Compound & Space group & Functional & Result \\
\hline
Ag$_{2}$AsOF$_{5}$ & Imm2 & TM & ΔE$_{f}$ -1.46 eV atom⁻¹ \\
Ba$_{2}$CuO$_{2}$F & R-3m & PET-OMAD-S (machine-learned potential) & stiffness matrix element C44 12.56 GPa; Poisson's ratio ν$_{H}$ in the Hill approximation 0.368; longitudinal sound speed in the polycrystalline material 3.756 km s⁻¹; polycrystalline transverse sound velocity 1.714 km s⁻¹; θ$_{D}$ from the mean sound velocity 207.8 K \\